DFT results

Q: What does DFT (PBEsol) give for Na₂RbSbO₄ (No. 121)?
A: The heat of formation is -1.60 eV/atom.

Task: estimate the r2SCAN meta-GGA result for 15R-silicon carbide (+1.6% uniaxial strain along [11-20]).
Answer: E_strained − E_unstrained 3.983 meV atom⁻¹ and uniaxial stress σ (positive in tension) 7.638 GPa

Q: What does r²SCAN+SOC give for Zn₃LiPd₂Y₆ (No. 107)?
A: The heat of formation is -0.51 eV/atom.

Task: estimate the BLYP result for RhCsS₂ (No. 166) (remark: doubtful: it includes the strain energy of another functional's geometry).
Answer: heat of formation -0.78 eV/atom

Task: estimate the TM result for Zr3Sc3Ru2Pd4 (I4/mmm) (+0.8% biaxial strain in the (110) plane).
Answer: density of electronic states g(E) within roughly 0.4 eV on either side of the Fermi level 0.692 states/eV per atom

Q: What does PET-OMat-S+D3(BJ) (machine-learned potential) give for InSbS3 (Cmc21) (+2.4% uniaxial strain along [010], other dimensions held)?
A: The lowest optical phonon frequency at Γ (imaginary shown as negative) is 31.80 1/cm.

Q: What does PET-OMAD-S (machine-learned potential) give for Pt (P63/mmc)?
A: The E − E_fcc is 32.38 meV atom⁻¹.

Task: estimate the r2SCAN meta-GGA result for SnTiLi₄N₄ (No. 12).
Answer: average ε∞ 7.440 and zero-frequency electronic refractive index (directional average) 2.728